DFT results

clean Si(001)-2×1, band of the symmetric N-H stretch of NH2 bonded to Ge (one mode per cell) at the reacting site after the step NH3(g) → NH2* + H* (at neighbouring atoms of two dimers in one row (bare Ge and bare Ge)), 2.4 nm² cell
functional: r2SCAN+rVV10
remark: the product may have lower forms
mean bond length ⟨r⟩ of the stretching bonds: 1.016 angstrom
longitudinal interatomic force constant (Cartesian IFC) of the bond: 40.9 eV/Å²

hydroxylated (001) surface of monoclinic HfO₂ with 7.6 bridging OH groups per nm², band of the O-H stretch of hydrogen-bonded OH bonded to two Hf (one mode per cell) at the reacting site after the step O-H* + O-MoO2Cl* → (O)2MoO2* + HCl (earlier: MoO2Cl2 binds at O-H and loses Cl as HCl), 1.1 nm² surface cell
functional: r2SCAN+rVV10
remark: the product may have lower forms
mean bond length ⟨r⟩ of the stretching bonds: 1.002 angstrom
longitudinal interatomic force constant (Cartesian IFC) of the bond: 31.6 eV/Å²
d(H···O): 1.69 angstrom

clean (111) surface of iridium, band of the C-H stretch of CH3 bonded to N (mixed with the antisymmetric C-H stretch of CH3 bonded to N; the higher in wavenumber of 2 such; 3 modes per cell) at the reacting site after the step Ti(NMe2)4 → Ti(NMe2)3* + NMe2*, 1.0 nm² surface cell
functional: DFT (PBEsol)
remark: the product may have lower forms
mean bond length ⟨r⟩ of the stretching bonds: 1.110 angstrom

clean (111) surface of aluminum, band of the Al-Cl stretch of Cl bonded to Al and Mo (mixed with the antisymmetric Mo-Cl stretch of Cl bonded to Al and Mo; Al-Mo stretch of Mo bonded to four Al and four Cl; 3 modes per cell) at the reacting site before the step MoCl4* → MoCl3* + Cl* (earlier: MoCl5 dissociates at its bond to Cl), 1.1 nm² surface cell
functional: r2SCAN+rVV10
mean bond length ⟨r⟩ of the stretching bonds: 2.336 angstrom
longitudinal interatomic force constant (Cartesian IFC) of the bond: 4.4 eV/Å²
relative contribution of the named vibration to the band: 47 %

hydroxylated α-Al₂O₃(0001) surface with 15.3 bridging OH groups per nm², band of the symmetric C-H stretch of CH3 bonded to C (mixed with the antisymmetric C-H stretch of CH2 bonded to two C; one mode per cell) at the reacting site after the step O-H* + Ru(EtCp)2 → O-Ru(EtCp)* + EtCpH, 1.4 nm² surface cell
functional: r2SCAN+rVV10
remark: the product may have lower forms
mean bond length ⟨r⟩ of the stretching bonds: 1.094 angstrom
longitudinal interatomic force constant (Cartesian IFC) of the bond: 29.5 eV/Å²
relative contribution of the named vibration to the band: 60 %

alpha-cristobalite SiO₂ (101) surface carrying 4.9 × 10¹⁴ single silanols/cm², band of the antisymmetric Si-H stretch of SiH2 bonded to Cl and O (one mode per cell) at the reacting site after the step O-SiMe3* + SiH2Cl2 → O-SiH2Cl* + SiMe3Cl (earlier: SiMe3(NMe2) binds at O-H and loses NMe2 as HNMe2), 1.6 nm² surface cell
functional: r2SCAN+rVV10
remark: the product may have lower forms
mean bond length ⟨r⟩ of the stretching bonds: 1.472 angstrom
longitudinal interatomic force constant (Cartesian IFC) of the bond: 17.6 eV/Å²

clean (110) surface of copper, band of the Mo-O stretch of O bonded to Cu and Mo (one mode per cell) at the reacting site after the step MoO2Cl2 → MoO2Cl* + Cl*, 1.1 nm² surface cell
functional: DFT (PBEsol)
remark: the product may have lower forms
mean bond length ⟨r⟩ of the stretching bonds: 1.741 angstrom

a-InGaZnO₄ terminated by OH at an areal density of 6.9 nm⁻², band of the O-H stretch of hydrogen-bonded OH bonded to two Zn (one mode per cell) at the reacting site after the step O-SiH2(NEt2)* + H2O → O-SiH2(OH)* + HNEt2 (earlier: SiH2(NEt2)2 binds at O-H and loses NEt2 as HNEt2), 1.2 nm² surface cell
functional: r2SCAN+rVV10
remark: one small patch, and a learned potential made the glass; the product may have lower forms
mean bond length ⟨r⟩ of the stretching bonds: 0.970 angstrom
longitudinal interatomic force constant (Cartesian IFC) of the bond: 46.1 eV/Å²
d(H···O): 2.07 angstrom

bare Mo(110), band of the antisymmetric Mo-N stretch of NH bonded to three Mo (the higher in wavenumber of 2 such; one mode per cell) at the reacting site after the step NH2* → NH* + H* (earlier: NH2 is adsorbed alone), 1.1 nm² cell
functional: rev-vdW-DF2
remark: the product may have lower forms
mean bond length ⟨r⟩ of the stretching bonds: 2.099 angstrom

Ru(0001)-(2×2)-O (hcp hollow, 1/4 ML), band of the symmetric Ru-O stretch of O bonded to three Ru and Ti (the higher in wavenumber of 2 such; one mode per cell) at the reacting site after the step TiCl4 → TiCl3* + Cl*, 1.0 nm² surface cell
functional: DFT (PBEsol)
remark: the product may have lower forms
mean bond length ⟨r⟩ of the stretching bonds: 2.158 angstrom

β-Si3N4(0001) with 6.0 NH2 and 6.0 NH per nm², band of the antisymmetric C-H stretch of CH2 bonded to C and N (mixed with the C-H stretch of CH3 bonded to N; one mode per cell) at the reacting site before the step N-Hf(NH2)(NEtMe)2* + NH3 → N-Hf(NH2)2(NEtMe)* + HNEtMe (earlier: Hf(NEtMe)4 binds at N-H and loses NEtMe as HNEtMe, then NH3 replaces the grafted group's NEtMe with NH2, releasing HNEtMe), 1.5 nm² cell
functional: r2SCAN+rVV10
mean bond length ⟨r⟩ of the stretching bonds: 1.106 angstrom
longitudinal interatomic force constant (Cartesian IFC) of the bond: 25.8 eV/Å²
relative contribution of the named vibration to the band: 71 %

(0001)-oriented hexagonal La₂O₃ with a hydroxylated surface (OH coverage: 10.0 nm⁻²), band of the antisymmetric La-O stretch of O bonded to three La and Mo (mixed with the bend of OH bonded to three La; skeletal bend at Mo bonded to Cl and four O; one mode per cell) at the reacting site after the step O-H* + MoO2Cl2 → O-MoO2Cl* + HCl, 1.2 nm² surface cell
functional: DFT (PBEsol)
remark: one of several forms of this termination; the product may have lower forms
mean bond length ⟨r⟩ of the stretching bonds: 2.586 angstrom

p(2×2) asymmetric-dimer phase of bare Ge(100), band of the symmetric C-H stretch of CH3 bonded to N (the higher in wavenumber of 2 such; 2 modes per cell) at the reacting site after the step Hf(NEtMe)4 → Hf(NEtMe)3* + NEtMe*, 1.3 nm² surface cell
functional: r2SCAN+rVV10
remark: the product may have lower forms
mean bond length ⟨r⟩ of the stretching bonds: 1.096 angstrom
longitudinal interatomic force constant (Cartesian IFC) of the bond: 28.9 eV/Å²
relative contribution of the named vibration to the band: 79 %

bare anatase TiO₂(101), band of the Mo-O stretch of O bonded to Mo (one mode per cell) at the reacting site after the step MoO2Cl2 → MoO2Cl* + Cl*, 1.2 nm² surface cell
functional: DFT (PBEsol)
remark: the product may have lower forms
mean bond length ⟨r⟩ of the stretching bonds: 1.673 angstrom